Calculated properties

Compound; Space group; Method; Remark; ΔE_mix vs. P21/c HfO2 and P21/c ZrO2 [meV/atom]
HfZr3O8; P1; RPBE; doubtful: it includes the strain energy of another functional's geometry; -0.457